First-principles data

compound, space group, theory, result
Cd2Cs2Po2S, C2/m, r2SCAN+rVV10, energy separation between the two highest valence bands 0.08 eV
HfSc4Y, Amm2, DFT (r2SCAN), average Bader volume per Y atom 30.1 Å³; average Bader volume per Sc atom 18.9 Å³; average Bader volume per Hf atom 44.1 Å³